crystal; space group; experimental value; functional; result
Ti12In5C8; P-6m2; -; r2SCAN; "shear modulus G 105 GPa; modulus of elasticity 256 GPa"
PbTlHf5B8; P3m1, #156; -; r2SCAN; theoretical band gap E_g 0.0 eV
Li3Zn2Be2Al3S10; P21; -; r2SCAN, averaged at 300 K, over all directions; direction-averaged hole mass 1.67 mₑ
Fe2N; P-1; Fe2N (ζ, Pbcn): bulk modulus = 162 GPa; r2SCAN; incompressibility 170 GPa